First-principles data

HSE06 predicts that a B atom occupying a Si lattice site adjacent to interstitial Cu in α-quartz O2Si (charge +1, spin 1/2, about C1 symmetry, nucleus: Si with 4 O at 1.58 to 1.65 Å, 2.78 Å from the atom with the most spin) (remark: the isotropic part lacks core polarization) has an isotropic part of the ²⁹Si hyperfine tensor of 3.04 MHz and an A_dip(²⁹Si) (A∥ = A_iso + 2A_dip) of 0.61 MHz.
LAK on r2SCAN geometries gives an O atom (bonded to 2 In and 1 Ga; 3.10 Å from the defect) at an O vacancy holding one H (charge +1; as H on metal; the missing O was bonded to 3 In and 1 Ga; nearest metals Ga at 1.8 Å, In at 2.4 Å, In at 2.5 Å, In at 2.5 Å and Ga at 3.6 Å) in amorphous In-Ga-Zn oxide (In:Ga:Zn = 2:1:2) (remark: such values missed their lab check; a learned potential made the glass) a C_Q (e²qQ/h) of ¹⁷O of 5.37 MHz.
HSE06 on r2SCAN geometries gives an O atom (bonded to 3 In and 1 Zn; 3.34 Å from the defect) at interstitial H (charge -1; as a hydroxyl; nearest metals Ga at 2.4 Å, Ga at 2.4 Å, In at 2.6 Å, In at 2.7 Å and In at 2.9 Å) in melt-quenched amorphous InGaZnO4 (quench rate 3 K/ps) (remark: such values missed their lab check; a learned potential made the glass; metals trap two of the electrons, and in HSE06 such forms are almost never as stable as charge +1) a C_Q (e²qQ/h) of ¹⁷O of 3.12 MHz.
scalar-relativistic ωB97M-V predicts that a free pair of neutral yttrium and osmium atoms (lowest state found, E(AB) − E(A) − E(B)) (remark: not checked against measurements; lacks spin-orbit coupling, which matters here) has a potential energy of interaction with the atoms 1.8 Å apart of 0.002 eV and a potential energy of interaction with the atoms 2 Å apart of -2.284 eV.